With N12, we obtain for the (010) surface plane of orthorhombic Ni2La3Si3 (Cmcm, No. 63) (t_film = 10.9 Å) a density of states within about 0.2 eV of the Fermi energy of 0.701 states/eV per atom.

Calculations on the (010) surface plane of orthorhombic AlAu2Pd3 (Cmmm, No. 65) (t_film = 18.6 Å) with OFR2 yield a density of states within about 0.2 eV of the Fermi energy of 0.300 states/eV per atom.

Calculations on a (001) film of PtScMg (ca. 8 Å thick, in the ordered crystal's own setting) with BLYP yield a density of states within about 0.2 eV of the Fermi energy of 0.735 states/eV per atom.

Calculations on the (11-20) surface plane of trigonal Ni2Co3Rh (P3m1, No. 156) (t_film = 6.3 Å) with vdW-DF-C09 yield a density of states within about 0.2 eV of the Fermi energy of 1.486 states/eV per atom, a degree of spin polarisation around E_F of -53.27 % and a largest local magnetic moment (spin contribution) of 1.913 Bohr magnetons.

With DFT-PBEsol, we obtain for the (010) surface plane of monoclinic Sc4AsTe4 (C2/m, No. 12) (t_film = 4.0 Å) a density of states within about 0.2 eV of the Fermi energy of 0.580 states/eV per atom.

With DFT-r2SCAN, we obtain for the (001) surface of YAu3 (Pmmn) (15.3 Å film) a density of states within about 0.2 eV of the Fermi energy of 0.473 states/eV per atom.

With DFT-HSE06, we obtain for the (11-20) surface plane of rhombohedral Al2Cu4AgNi (R3m, No. 160) (t_film = 6.2 Å) a density of states within about 0.2 eV of the Fermi energy of 0.313 states/eV per atom.

Calculations on the (110) surface plane of tetragonal AuPt3 (P4/mmm, No. 123) (t_film = 5.9 Å) with DFT-r2SCAN yield a density of states within about 0.2 eV of the Fermi energy of 1.321 states/eV per atom.

With DFT-PBEsol, we obtain for the (001) surface of NbPt6Ni2 (C2/m) (11.5 Å film) a density of states within about 0.2 eV of the Fermi energy of 1.133 states/eV per atom.

With rVV10, we obtain for a sheet of CrMn3Te8 (R-3m) (1 layer) a density of states within about 0.2 eV of the Fermi energy of 0.319 states/eV per atom, a degree of spin polarisation around E_F of 1.94 % and a largest local magnetic moment (spin contribution) of 3.026 Bohr magnetons.

Calculations on tetragonal Al4Cr2Zr (I4/mmm, No. 139) with r2SCAN-L yield a density of states within about 0.2 eV of the Fermi energy of 0.759 states/eV per atom.

Calculations on the (001) surface of Ca4IrPt (C2/c) (10.5 Å film) with DFT (LDA) yield a density of states within about 0.2 eV of the Fermi energy of 0.506 states/eV per atom.

Calculations on a (100) film of Rh5V4 (approximately 8 Å thick, {110} in cubic notation) with DFT-r2SCAN yield a density of states within about 0.2 eV of the Fermi energy of 1.206 states/eV per atom.

With DFT-HSE06, we obtain for the (111) surface plane of cubic RhMn3 (Pm-3m, No. 221) (t_film = 4.1 Å) a density of states within about 0.2 eV of the Fermi energy of 0.861 states/eV per atom.

With N12, we obtain for the (10-10) surface plane of trigonal In2Ag2MgSr (P-3m1, No. 164) (t_film = 12.3 Å) a density of states within about 0.2 eV of the Fermi energy of 0.575 states/eV per atom.

Calculations on the (110) surface plane of tetragonal Mg4CaBa5 (P4/mmm, No. 123) (t_film = 12.2 Å) with AM05 yield a density of states within about 0.2 eV of the Fermi energy of 0.909 states/eV per atom.